DFT results

At the PBEsol level, the (001) facet of Cu6Zn5Ge [P2/m, #10] (d_slab = 12.7 Å) shows a density of states N(E) averaged over approximately E_F ± 0.2 eV of 0.295 states/eV per atom.